{"compound": "Rb2MnBr4", "space_group": "I4/mmm", "method": "DFT-r2SCAN", "remark": "not the ground state", "energy of formation [eV/atom]": -1.79}
{"compound": "NaLiS", "space_group": "P4/nmm", "method": "RPA@r2SCAN", "energy of formation [eV/atom]": -1.50}
{"compound": "ZrAl2Ga", "space_group": "I4/mmm", "method": "DFT (LDA)", "energy of formation [eV/atom]": -0.53}
{"compound": "ZrTaV2Ge2", "space_group": "P4mm", "method": "WC", "remark": "doubtful: it includes the strain energy of another functional's geometry", "energy of formation [eV/atom]": -0.55}
{"compound": "VP4", "space_group": "C2/c", "method": "PET-OMat-S (machine-learned potential)", "energy of formation [eV/atom]": -0.34}
{"compound": "Pb2Se3", "space_group": "R-3m", "method": "SCAN", "remark": "doubtful: it includes the strain energy of another functional's geometry", "energy of formation [eV/atom]": -0.29}
{"compound": "BaCaSn2O6", "space_group": "Imm2", "method": "DFT-PBEsol", "energy of formation [eV/atom]": -2.28}
{"compound": "ordered Cd0.4Hg0.6Te", "space_group": "R3m", "method": "SevenNet-l3i5 (machine-learned potential)", "energy of formation [eV/atom]": -0.29}
{"compound": "MgZn2Te3", "space_group": "P-3m1", "method": "DFT-PBEsol", "energy of formation [eV/atom]": -0.35}
{"compound": "ordered Ge0.1Si0.9", "space_group": "Imm2", "method": "DFT-PBEsol", "energy of formation [eV/atom]": 0.00}
{"compound": "Pb2Bi2STe4", "space_group": "R3m", "method": "rVV10", "energy of formation [eV/atom]": -0.30}
{"compound": "Sr3Sc2Au2O5Se2", "space_group": "I4/mmm", "method": "MACE-MPA-0 (machine-learned potential)", "energy of formation [eV/atom]": -2.41}
{"compound": "ordered InAs0.4Sb0.6", "space_group": "Imm2", "method": "DFT (LDA)", "energy of formation [eV/atom]": -0.14}
{"compound": "Ti2AgGa", "space_group": "Fm-3m", "method": "DFT-r2SCAN", "energy of formation [eV/atom]": -0.18}
{"compound": "AgRu7", "space_group": "P4/mmm", "method": "DFT-r2SCAN", "energy of formation [eV/atom]": 0.23}
{"compound": "ordered ZrS0.5Se1.5", "space_group": "Pm", "method": "DFT-r2SCAN", "remark": "doubtful: it includes the strain energy of another functional's geometry", "energy of formation [eV/atom]": -1.64}